DFT results

Calculations on Sb substituting for Cd in CdZn3O4 (space group I-42m) (1 in 4) with r2SCAN meta-GGA (remark: doubtful) yield a substitution energy E_sub of 1.99 eV. Calculations on Te substituting for Cl (site 1 of 2) in CuGaCl2I2 (space group P1) (1 in 12) with PET-OMat-S (machine-learned potential) yield a substitution energy E_sub of 2.10 eV. With r2SCAN meta-GGA, we obtain for Sb_Pt in orthorhombic NbPt2 (space group Immm) (on 1 of 18 sublattice sites) (remark: doubtful) a substitution energy E_sub of 1.40 eV. With r2SCAN meta-GGA, we obtain for Br substituting for Se in chalcopyrite AgGaSe2 (space group I-42d) (1 in 16) a substitution energy E_sub of 1.08 eV. Calculations on Ga substituting for In (next to 3 As and 1 P) in CuPt-ordered In2PAs (space group R3m) (1 in 14) with r2SCAN meta-GGA yield a substitution energy E_sub of -0.17 eV. With DFT (PBEsol), we obtain for Zn_Mg (site 1 of 3) in monoclinic Mg3Cd3S4Te2 (space group Cm) (on 1 of 9 sublattice sites) a substitution energy E_sub of 1.33 eV. Calculations on Li_Fe in orthorhombic FeB (space group Cmcm) (on 1 of 12 sublattice sites) with mBEEF (remark: doubtful: it includes the strain energy of another functional's geometry) yield a substitution energy E_sub of 0.53 eV. Calculations on As_Pb in cubic Ba4ScPb3O12 (space group Im-3m) (on 1 of 6 sublattice sites) with r2SCAN meta-GGA yield a substitution energy E_sub of -3.09 eV.